Computed values

Q: What does r²SCAN give for a metal with a share of the trapped electrons at interstitial H (charge -1; with two electrons trapped on metals) in amorphous In-Ga-Zn oxide (In:Ga:Zn = 5:1:6) (remark: such values missed their lab check, which had only other elements; a learned potential made the glass; most sites may ionize in a larger cell; some sites aren't minima in HSE06; most sites include a lasting rearrangement of the glass; most sites are probably less stable than at charge +1)?
A: The average absolute ¹¹⁵In quadrupole coupling constant C_Q over 34 sites occupied by In is 290 MHz, the lowest absolute value of C_Q(¹¹⁵In) across 34 sites occupied by indium is 73 MHz, the ¹¹⁵In nuclear quadrupole coupling constant C_Q (absolute value, maximum over 34 indium sites) is 528 MHz, the 1σ spread in the magnitude of C_Q(¹¹⁵In) across 34 In sites is 87 MHz, the average absolute ¹¹⁵In quadrupole coupling constant C_Q for the 13 sites where In is bonded to 3 O is 301 MHz and the average absolute ¹¹⁵In quadrupole coupling constant C_Q for the 15 sites where In is bonded to 4 O is 287 MHz.

Q: What does HSE06 on r2SCAN geometries give for a metal with a share of the trapped electrons at an O vacancy (charge 0) in amorphous In-Ga-Zn oxide (In:Ga:Zn = 1:2:1) (remark: such values missed their lab check, which had only other elements; a learned potential made the glass; some sites include a lasting rearrangement of the glass)?
A: The average absolute ¹¹⁵In quadrupole coupling constant C_Q over 17 sites occupied by In is 304 MHz, the lowest absolute value of C_Q(¹¹⁵In) across 17 sites occupied by indium is 100 MHz, the ¹¹⁵In nuclear quadrupole coupling constant C_Q (absolute value, maximum over 17 indium sites) is 417 MHz, the 1σ spread in the magnitude of C_Q(¹¹⁵In) across 17 In sites is 90 MHz, the average absolute ¹¹⁵In quadrupole coupling constant C_Q for the 3 sites where In is bonded to 3 O is 394 MHz and the average absolute ¹¹⁵In quadrupole coupling constant C_Q for the 10 sites where In is bonded to 4 O is 323 MHz.

Q: What does r²SCAN give for a metal with a share of the trapped electrons at an O vacancy holding one H (charge -1; with two electrons trapped on metals) in amorphous In2O3 (remark: such values missed their lab check, which had only other elements; a learned potential made the glass; most sites may ionize in a larger cell; some sites aren't minima in HSE06; some sites include a lasting rearrangement of the glass; most sites are probably less stable than at charge +1)?
A: The average absolute ¹¹⁵In quadrupole coupling constant C_Q over 17 sites occupied by In is 221 MHz, the lowest absolute value of C_Q(¹¹⁵In) across 17 sites occupied by indium is 77 MHz, the ¹¹⁵In nuclear quadrupole coupling constant C_Q (absolute value, maximum over 17 indium sites) is 376 MHz, the 1σ spread in the magnitude of C_Q(¹¹⁵In) across 17 In sites is 70 MHz, the average absolute ¹¹⁵In quadrupole coupling constant C_Q for the 3 sites where In is bonded to 3 O is 312 MHz and the average absolute ¹¹⁵In quadrupole coupling constant C_Q for the 8 sites where In is bonded to 4 O is 215 MHz.

Task: estimate the LAK on r2SCAN geometries result for a metal with a share of the trapped electrons at an O vacancy (charge 0) in amorphous In-Ga mixed oxide with a molar In-to-Ga ratio of 1:2 (remark: such values missed their lab check, which had only other elements; a learned potential made the glass; some sites may ionize in a larger cell; some sites include a lasting rearrangement of the glass).
Answer: average absolute ¹¹⁵In quadrupole coupling constant C_Q for the 5 sites where In is bonded to 5 O 278 MHz

Q: What does HSE06 on r2SCAN geometries give for a metal with a share of the trapped electrons at an O vacancy holding one H (charge -1; with two electrons trapped on metals) in non-crystalline In–Ga–Zn oxide with [In]:[Ga]:[Zn] = 1:1:4 (remark: such values missed their lab check, which had only other elements; a learned potential made the glass; most sites may ionize in a larger cell; some sites include a lasting rearrangement of the glass; most sites are probably less stable than at charge +1)?
A: The average absolute ¹¹⁵In quadrupole coupling constant C_Q over 15 sites occupied by In is 269 MHz, the lowest absolute value of C_Q(¹¹⁵In) across 15 sites occupied by indium is 138 MHz, the ¹¹⁵In nuclear quadrupole coupling constant C_Q (absolute value, maximum over 15 indium sites) is 479 MHz, the 1σ spread in the magnitude of C_Q(¹¹⁵In) across 15 In sites is 93 MHz, the average absolute ¹¹⁵In quadrupole coupling constant C_Q for the 5 sites where In is bonded to 3 O is 272 MHz and the average absolute ¹¹⁵In quadrupole coupling constant C_Q for the 7 sites where In is bonded to 4 O is 236 MHz.

Task: estimate the r²SCAN result for the metal atom (of those within 4 Å) whose 1s level changes most at interstitial H (charge +1) in non-crystalline In–Ga–Zn oxide with [In]:[Ga]:[Zn] = 4:1:1 (remark: such values missed their lab check, which had only other elements; a learned potential made the glass; some sites aren't minima in HSE06; some sites include a lasting rearrangement of the glass).
Answer: average absolute ¹¹⁵In quadrupole coupling constant C_Q over 22 sites occupied by In 213 MHz, lowest absolute value of C_Q(¹¹⁵In) across 22 sites occupied by indium 79 MHz, ¹¹⁵In nuclear quadrupole coupling constant C_Q (absolute value, maximum over 22 indium sites) 349 MHz, 1σ spread in the magnitude of C_Q(¹¹⁵In) across 22 In sites 72 MHz, average absolute ¹¹⁵In quadrupole coupling constant C_Q for the 10 sites where In is bonded to 5 O 247 MHz and average absolute ¹¹⁵In quadrupole coupling constant C_Q for the 12 sites where In is bonded to 6 O 185 MHz